DFT results

Within harmonic transition-state theory on RPBE//rev-vdW-DF2, the reaction Al(C2H5)2* + IrCl(CO)3* → Al(C2H5)2Cl* + Ir(CO)3* on Al/Ir-terminated IrAl(110) (remark: only an estimate, as no saddle converged) is found to have a log10 k_fwd (s⁻¹ per site, unit coverages) at 200 °C of 13.0, a log10 k_fwd (s⁻¹ per site, unit coverages) at 300 °C of 13.1, a log10 k_fwd (s⁻¹ per site, unit coverages) at 400 °C of 13.1 and a log10 of the site-normalized backward rate constant in s⁻¹ at unit coverages, 300 °C of 3.8.

the reaction CH2C(O)O* → CH2* + CO2* on Ni(111) was studied in harmonic transition-state theory on RPBE//rev-vdW-DF2, where its log₁₀ of the forward rate constant k_f (s⁻¹) at 200 °C equals 8.2, its log₁₀ of the forward rate constant k_f (s⁻¹) at 300 °C equals 9.2, its log₁₀ of the forward rate constant k_f (s⁻¹) at 400 °C equals 9.8 and its log10 of the site-normalized backward rate constant in s⁻¹ at unit coverages, 300 °C equals 0.9.

Within harmonic transition-state theory on RPBE//rev-vdW-DF2, the reaction H2* → 2 H* on Si-terminated tetragonal MoSi2(112) precovered with 16.9 Si per nm² (1.24 nm² cell) (remark: the surface itself rearranges; the layer rearranges into a lower form than its reference; the layer has a lower arrangement that the search missed; counts from the reactant's rearranged layer) is found to have a log₁₀ of the forward rate constant k_f (s⁻¹) at 200 °C of 3.5, a log₁₀ of the forward rate constant k_f (s⁻¹) at 300 °C of 4.7, a log₁₀ of the forward rate constant k_f (s⁻¹) at 400 °C of 5.5 and a log10 of the site-normalized backward rate constant in s⁻¹ at unit coverages, 300 °C of -3.6.

Within harmonic transition-state theory on rev-vdW-DF2, the reaction CH3OH* → CH3O* + H* on Ir(111) (remark: this method missed its lab check on barriers) is found to have a log₁₀ of the forward rate constant k_f (s⁻¹) at 200 °C of 6.9, a log₁₀ of the forward rate constant k_f (s⁻¹) at 300 °C of 7.8, a log₁₀ of the forward rate constant k_f (s⁻¹) at 400 °C of 8.5, a log10 of the site-normalized backward rate constant in s⁻¹ at unit coverages, 300 °C of 8.5 and a log₁₀ of the surface reaction probability per collision from the gas phase at 300 °C of -2.9.

Within harmonic transition-state theory on r2SCAN+rVV10//rev-vdW-DF2, the fragmentation of surface-bound Al(CH3)3 into surface-bound Al(CH3)2 and CH3 on the (111) face of rhodium initially covered by 7.0 CH3/nm² (1.01 nm² cell) (remark: the same calculation in rev-vdW-DF2 missed its lab check on clean surfaces' barriers; the saddle has no imaginary mode on a rigid slab; the saddle is mainly another motion than the bond's breaking; the slab's lower magnetic state isn't used; may be too fast, as any rise to the separated fragments isn't counted) is found to have a log₁₀ of the forward rate constant k_f (s⁻¹) at 200 °C of 4.7, a log₁₀ of the forward rate constant k_f (s⁻¹) at 300 °C of 5.6, a log₁₀ of the forward rate constant k_f (s⁻¹) at 400 °C of 6.1 and a log10 of the reactive uptake coefficient at 300 °C, excluding site blocking by the layer of -7.5.

Within harmonic transition-state theory on optB88-vdW//rev-vdW-DF2, *CH3NHCHCH2 → *CH3NHCCH2 + *H over Co(0001) (remark: the same calculation in rev-vdW-DF2 missed its lab check on barriers) is found to have a log₁₀ of the forward rate constant k_f (s⁻¹) at 200 °C of 8.8, a log₁₀ of the forward rate constant k_f (s⁻¹) at 300 °C of 9.7, a log₁₀ of the forward rate constant k_f (s⁻¹) at 400 °C of 10.3, a log10 of the site-normalized backward rate constant in s⁻¹ at unit coverages, 300 °C of 8.5 and a log₁₀ of the surface reaction probability per collision from the gas phase at 300 °C of 0.0.

Within harmonic transition-state theory on optB88-vdW//rev-vdW-DF2, the reaction C2H6* → 2 CH3* on Si-terminated NbSi2(10-12) (remark: the same calculation in rev-vdW-DF2 missed its lab check on barriers) is found to have a log₁₀ of the forward rate constant k_f (s⁻¹) at 200 °C of -11.9, a log₁₀ of the forward rate constant k_f (s⁻¹) at 300 °C of -7.7, a log₁₀ of the forward rate constant k_f (s⁻¹) at 400 °C of -4.7, a log10 of the site-normalized backward rate constant in s⁻¹ at unit coverages, 300 °C of -11.1 and a log₁₀ of the surface reaction probability per collision from the gas phase at 300 °C of -19.2.

Within harmonic transition-state theory on r2SCAN+rVV10//rev-vdW-DF2, the reaction Ta(HI)(NH)* → Ta(NH)* + HI* on N-terminated ε-TaN(10-11) (remark: the same calculation in rev-vdW-DF2 missed its lab check on barriers) is found to have a log₁₀ of the forward rate constant k_f (s⁻¹) at 200 °C of 4.9, a log₁₀ of the forward rate constant k_f (s⁻¹) at 300 °C of 6.3, a log₁₀ of the forward rate constant k_f (s⁻¹) at 400 °C of 7.4 and a log10 of the site-normalized backward rate constant in s⁻¹ at unit coverages, 300 °C of 4.7.

Within harmonic transition-state theory on RPBE//rev-vdW-DF2, the elementary step TiHCl* → TiCl* + H* at the N/Ti-terminated (100) surface of TiN (remark: the saddle has no imaginary mode on a rigid slab) is found to have a log₁₀ of the forward rate constant k_f (s⁻¹) at 200 °C of -3.3, a log₁₀ of the forward rate constant k_f (s⁻¹) at 300 °C of -0.5, a log₁₀ of the forward rate constant k_f (s⁻¹) at 400 °C of 1.5 and a log10 of the site-normalized backward rate constant in s⁻¹ at unit coverages, 300 °C of 9.9.

the reaction C2H2* → CHC* + H* on Al/Co-terminated CoAl(110) was studied in harmonic transition-state theory on RPBE//rev-vdW-DF2, where its log₁₀ of the forward rate constant k_f (s⁻¹) at 200 °C equals 2.7, its log₁₀ of the forward rate constant k_f (s⁻¹) at 300 °C equals 4.7, its log₁₀ of the forward rate constant k_f (s⁻¹) at 400 °C equals 6.2, its log10 of the site-normalized backward rate constant in s⁻¹ at unit coverages, 300 °C equals 6.1 and its log₁₀ of the surface reaction probability per collision from the gas phase at 300 °C equals 0.0.

the reaction Al(N(CH3)2)3* + ScI3* → Al(N(CH3)2)3I* + ScI2* on Al/Sc-terminated Al3Sc(111) was studied in harmonic transition-state theory on rev-vdW-DF2 (remark: this method missed its lab check on barriers), where its log10 k_fwd (s⁻¹ per site, unit coverages) at 200 °C equals -1.3, its log10 k_fwd (s⁻¹ per site, unit coverages) at 300 °C equals 1.0, its log10 k_fwd (s⁻¹ per site, unit coverages) at 400 °C equals 2.6 and its log10 of the site-normalized backward rate constant in s⁻¹ at unit coverages, 300 °C equals 12.4.

Within harmonic transition-state theory on optB88-vdW//rev-vdW-DF2, the reaction SiClOC(CH3)(CHC(CH3)(O))* → acac* + SiCl* on Si-terminated CoSi2(111) (acac: acetylacetonate) (remark: the same calculation in rev-vdW-DF2 missed its lab check on barriers) is found to have a log₁₀ of the forward rate constant k_f (s⁻¹) at 200 °C of 2.6, a log₁₀ of the forward rate constant k_f (s⁻¹) at 300 °C of 4.4, a log₁₀ of the forward rate constant k_f (s⁻¹) at 400 °C of 5.8 and a log10 of the site-normalized backward rate constant in s⁻¹ at unit coverages, 300 °C of 6.7.

Within harmonic transition-state theory on rev-vdW-DF2, the surface reaction RuCl4* + H* → RuCl3* + HCl* on the Al-terminated RuAl(100) surface (remark: this method missed its lab check on barriers; only an estimate, as no saddle converged) is found to have a log10 k_fwd (s⁻¹ per site, unit coverages) at 200 °C of -13.9, a log10 k_fwd (s⁻¹ per site, unit coverages) at 300 °C of -8.8 and a log10 k_fwd (s⁻¹ per site, unit coverages) at 400 °C of -5.3.

H atom transfer from adsorbed CH3N(CH2)CCH2 to the Si-terminated NiSi2(111) surface, leaving CH2CN(CH2)CH2* was studied in harmonic transition-state theory on RPBE//rev-vdW-DF2 (remark: the barrier may be too low, as DFT didn't follow the whole path), where its log₁₀ of the forward rate constant k_f (s⁻¹) at 200 °C equals 2.7, its log₁₀ of the forward rate constant k_f (s⁻¹) at 300 °C equals 4.4, its log₁₀ of the forward rate constant k_f (s⁻¹) at 400 °C equals 5.6 and its log10 of the site-normalized backward rate constant in s⁻¹ at unit coverages, 300 °C equals 4.2.

the reaction RuH(PF2)2(PF3)2* → RuH(PF2)2(PF3)* + PF3* on Ru(0001) was studied in harmonic transition-state theory on rev-vdW-DF2 (remark: this method missed its lab check on barriers; a bond is so stretched that an adsorbate may be little more than its pieces; the barrier may be far too high, as the path may not begin at the reactant's lowest pose; the path may not begin at the reactant's pose), where its log₁₀ of the forward rate constant k_f (s⁻¹) at 200 °C equals 7.4, its log₁₀ of the forward rate constant k_f (s⁻¹) at 300 °C equals 8.3 and its log₁₀ of the forward rate constant k_f (s⁻¹) at 400 °C equals 8.8.

Within harmonic transition-state theory on optB88-vdW//rev-vdW-DF2, the elementary step AlI2* + * → AlI* + I* on θ-CuAl2(001) with Al termination (remark: the same calculation in rev-vdW-DF2 missed its lab check on barriers) is found to have a log₁₀ of the forward rate constant k_f (s⁻¹) at 200 °C of 9.1, a log₁₀ of the forward rate constant k_f (s⁻¹) at 300 °C of 9.7, a log₁₀ of the forward rate constant k_f (s⁻¹) at 400 °C of 10.2 and a log10 of the site-normalized backward rate constant in s⁻¹ at unit coverages, 300 °C of 11.9.

the reaction AlH2(Cp)* → AlH2* + (Cp)* on Al-terminated γ-TiAl(110) was studied in harmonic transition-state theory on r2SCAN+rVV10//rev-vdW-DF2 (remark: the same calculation in rev-vdW-DF2 missed its lab check on barriers; a bond is so stretched that an adsorbate may be little more than its pieces; the slab's lower magnetic state isn't used), where its log₁₀ of the forward rate constant k_f (s⁻¹) at 200 °C equals 4.3, its log₁₀ of the forward rate constant k_f (s⁻¹) at 300 °C equals 5.8 and its log₁₀ of the forward rate constant k_f (s⁻¹) at 400 °C equals 6.8.

Within harmonic transition-state theory on optB88-vdW//rev-vdW-DF2, decomposition of adsorbed Rh(C2H4)(CO)2 to adsorbed Rh(CO)2 and adsorbed C2H4 on Al/Rh-terminated RhAl(110) (remark: the same calculation in rev-vdW-DF2 missed its lab check on barriers) is found to have a log₁₀ of the forward rate constant k_f (s⁻¹) at 200 °C of 8.2, a log₁₀ of the forward rate constant k_f (s⁻¹) at 300 °C of 9.3, a log₁₀ of the forward rate constant k_f (s⁻¹) at 400 °C of 10.0 and a log10 of the site-normalized backward rate constant in s⁻¹ at unit coverages, 300 °C of 7.9.

the reaction cyclo[CH(Si)CHCHCHCH]* → (Cp)* + Si* on Ni-terminated δ-Ni2Si(100) (axes b < a < c) was studied in harmonic transition-state theory on optB88-vdW//rev-vdW-DF2 (remark: the same calculation in rev-vdW-DF2 missed its lab check on barriers), where its log₁₀ of the forward rate constant k_f (s⁻¹) at 200 °C equals 7.0, its log₁₀ of the forward rate constant k_f (s⁻¹) at 300 °C equals 8.2 and its log₁₀ of the forward rate constant k_f (s⁻¹) at 400 °C equals 9.0.

CHCHCHCCH_ad → CHCHCHC_ad + CH_ad on NiSi(010) (Ni/Si-term., b < a < c) was studied in harmonic transition-state theory on rev-vdW-DF2 (remark: this method missed its lab check on barriers; the surface itself rearranges), where its log₁₀ of the forward rate constant k_f (s⁻¹) at 200 °C equals -0.9, its log₁₀ of the forward rate constant k_f (s⁻¹) at 300 °C equals 1.4, its log₁₀ of the forward rate constant k_f (s⁻¹) at 400 °C equals 3.1 and its log10 of the site-normalized backward rate constant in s⁻¹ at unit coverages, 300 °C equals -2.5.

NH3* + O* → NH2* + OH* on the Mo/N-terminated β-Mo2N(001) surface was studied in harmonic transition-state theory on optB88-vdW//rev-vdW-DF2 (remark: the same calculation in rev-vdW-DF2 missed its lab check on barriers; the program warned about an electronic state; a lower minimum lies just before the saddle), where its log10 k_fwd (s⁻¹ per site, unit coverages) at 200 °C equals 10.6, its log10 k_fwd (s⁻¹ per site, unit coverages) at 300 °C equals 10.8 and its log10 k_fwd (s⁻¹ per site, unit coverages) at 400 °C equals 10.9.

Within harmonic transition-state theory on optB88-vdW//rev-vdW-DF2, cyclo[CH2CH2CH2CH2CH]* → cyclo[CH2CH2CH2CHCH]* + H* on Co/Si-terminated CoSi(100) (remark: the same calculation in rev-vdW-DF2 missed its lab check on barriers) is found to have a log₁₀ of the forward rate constant k_f (s⁻¹) at 200 °C of 7.2, a log₁₀ of the forward rate constant k_f (s⁻¹) at 300 °C of 8.3, a log₁₀ of the forward rate constant k_f (s⁻¹) at 400 °C of 9.0 and a log10 of the site-normalized backward rate constant in s⁻¹ at unit coverages, 300 °C of 7.3.

Within harmonic transition-state theory on RPBE//rev-vdW-DF2, Al(N(CH3)2)2(Me-amd)* → Al(N(CH3)2)(Me-amd)* + N(CH3)2* on the Al/Ni-terminated NiAl(110) surface (Me-amd: N,N'-dimethylacetamidinate) is found to have a log₁₀ of the forward rate constant k_f (s⁻¹) at 200 °C of 13.0, a log₁₀ of the forward rate constant k_f (s⁻¹) at 300 °C of 13.1, a log₁₀ of the forward rate constant k_f (s⁻¹) at 400 °C of 13.1, a log10 of the site-normalized backward rate constant in s⁻¹ at unit coverages, 300 °C of 5.4 and a log₁₀ of the surface reaction probability per collision from the gas phase at 300 °C of -11.7.

the reaction SiBr3Cl* → SiBr2Cl* + Br* on Si-terminated TiSi(210) (axes b < c < a) was studied in harmonic transition-state theory on optB88-vdW//rev-vdW-DF2 (remark: the same calculation in rev-vdW-DF2 missed its lab check on barriers; the saddle is mainly another motion than the bond's breaking), where its log₁₀ of the forward rate constant k_f (s⁻¹) at 200 °C equals 10.4, its log₁₀ of the forward rate constant k_f (s⁻¹) at 300 °C equals 10.7, its log₁₀ of the forward rate constant k_f (s⁻¹) at 400 °C equals 11.0, its log10 of the site-normalized backward rate constant in s⁻¹ at unit coverages, 300 °C equals -7.0 and its log₁₀ of the surface reaction probability per collision from the gas phase at 300 °C equals -0.1.

the reaction Ti(CH3CH(CH2)CH3)CpCl2* → Ti(CH3C(CH2)CH3)CpCl2* + H* on Al-terminated Al3Ti(110) was studied in harmonic transition-state theory on r2SCAN+rVV10//rev-vdW-DF2 (remark: the same calculation in rev-vdW-DF2 missed its lab check on barriers; the barrier may be too low, as DFT didn't follow the whole path), where its log₁₀ of the forward rate constant k_f (s⁻¹) at 200 °C equals 5.5, its log₁₀ of the forward rate constant k_f (s⁻¹) at 300 °C equals 6.8, its log₁₀ of the forward rate constant k_f (s⁻¹) at 400 °C equals 7.7 and its log10 of the site-normalized backward rate constant in s⁻¹ at unit coverages, 300 °C equals 10.3.

Within harmonic transition-state theory on rev-vdW-DF2, *W(OH) → *WO + *H over W(110) (remark: this method missed its lab check on barriers) is found to have a log₁₀ of the forward rate constant k_f (s⁻¹) at 200 °C of 3.7, a log₁₀ of the forward rate constant k_f (s⁻¹) at 300 °C of 5.2, a log₁₀ of the forward rate constant k_f (s⁻¹) at 400 °C of 6.2 and a log10 of the site-normalized backward rate constant in s⁻¹ at unit coverages, 300 °C of 0.4.

Within harmonic transition-state theory on r2SCAN+rVV10//rev-vdW-DF2, the loss of one Cl atom from adsorbed MoOCl4 to the Mo(110) surface, leaving MoOCl3* and Cl*, at a zinc precoverage of 14.3 atoms per nm² (1.12 nm² cell) (remark: the same calculation in rev-vdW-DF2 missed its lab check on clean surfaces' barriers; DFT didn't follow the whole path; may be too fast, as any rise to the separated fragments isn't counted) is found to have a log₁₀ of the forward rate constant k_f (s⁻¹) at 200 °C of 8.8, a log₁₀ of the forward rate constant k_f (s⁻¹) at 300 °C of 9.5, a log₁₀ of the forward rate constant k_f (s⁻¹) at 400 °C of 10.0 and a log₁₀ of the surface reaction probability per collision from the gas phase at 300 °C of 0.0.

the elementary step SiCH3* + H* → CH4* + Si* on TaSi2(10-12) with Si termination was studied in harmonic transition-state theory on optB88-vdW//rev-vdW-DF2 (remark: the same calculation in rev-vdW-DF2 missed its lab check on barriers), where its log10 k_fwd (s⁻¹ per site, unit coverages) at 200 °C equals -10.4, its log10 k_fwd (s⁻¹ per site, unit coverages) at 300 °C equals -6.2, its log10 k_fwd (s⁻¹ per site, unit coverages) at 400 °C equals -3.2 and its log10 of the site-normalized backward rate constant in s⁻¹ at unit coverages, 300 °C equals -5.2.

the reaction cyclo[C(CHCH2)CHCHCHCH]* → cyclo[C(CCH2)CHCHCHCH]* + H* on Ru/Si-terminated CsCl-type RuSi(110) was studied in harmonic transition-state theory on RPBE//rev-vdW-DF2 (remark: the barrier may be too low, as DFT didn't follow the whole path), where its log₁₀ of the forward rate constant k_f (s⁻¹) at 200 °C equals -0.8, its log₁₀ of the forward rate constant k_f (s⁻¹) at 300 °C equals 1.6, its log₁₀ of the forward rate constant k_f (s⁻¹) at 400 °C equals 3.4 and its log10 of the site-normalized backward rate constant in s⁻¹ at unit coverages, 300 °C equals 7.1.

Within harmonic transition-state theory on rev-vdW-DF2, *AlH(CH3)2F → *AlH(CH3)F + *CH3 on the Al-terminated (110) facet of Al3Ta (remark: this method missed its lab check on barriers) is found to have a log₁₀ of the forward rate constant k_f (s⁻¹) at 200 °C of 2.7, a log₁₀ of the forward rate constant k_f (s⁻¹) at 300 °C of 4.2, a log₁₀ of the forward rate constant k_f (s⁻¹) at 400 °C of 5.3 and a log10 of the site-normalized backward rate constant in s⁻¹ at unit coverages, 300 °C of 3.2.

scission of CHOH* into HCO* and H* on the (011) face of IrSi terminated by Si (axes b < a < c) was studied in harmonic transition-state theory on optB88-vdW//rev-vdW-DF2 (remark: the same calculation in rev-vdW-DF2 missed its lab check on barriers), where its log₁₀ of the forward rate constant k_f (s⁻¹) at 200 °C equals 5.8, its log₁₀ of the forward rate constant k_f (s⁻¹) at 300 °C equals 6.9, its log₁₀ of the forward rate constant k_f (s⁻¹) at 400 °C equals 7.7 and its log10 of the site-normalized backward rate constant in s⁻¹ at unit coverages, 300 °C equals 0.4.